DFT results

crystal, space group, theory, formation energy per atom [eV per atom]
Cu2RhNi2, C2/m, DFT (r2SCAN), 0.06